Computed values

r2SCAN predicts that hexagonal AlN (space group P63mc, No. 186) (wurtzite, uniaxial tension along [10-11], all other stress components relaxed) has a min. Al-N distance at max. stress (neighbors defined at zero strain) of 1.85 Å and a length of the longest original Al–N bond at the stress maximum of 2.23 Å.